Calculated properties

We ran r²SCAN+rVV10 on the neutral B vacancy (site 6 of 8) in Fe5Co3B8 (space group #6) (supercell of 32 atoms) and found that its density of states within about 0.4 eV of the Fermi energy is 0.546 states/eV per atom, its spin polarisation near the Fermi level is -33.30 %, its total magnetic moment per cell is 17.52 Bohr magnetons and its maximum local spin moment is 2.183 Bohr magnetons.